Computed values

A fluorine substitutional on oxygen complexed with a titanium substitutional on hafnium in m-HfO₂ (S = 1/2 center of charge 0 and roughly C1 symmetry, on the O site coordinated by 3 Hf at 2.08 Å on average) was studied in HSE06, where its integrated spin density summed over all F sites equals 0.02 electrons, its integrated spin density summed over all Hf sites equals 0.01 electrons, its integrated spin density summed over all O sites equals 0.06 electrons and its integrated spin density summed over all Ti sites equals 0.91 electrons.
Zr at an Ta site in a-Ta₄N (site average) was studied in RPBE on r2SCAN geometries (remark: not checked against measurements; a learned potential made the glass), where its E_f of the substitutional defect relative to bulk Zr and bulk Ta equals 0.03 eV.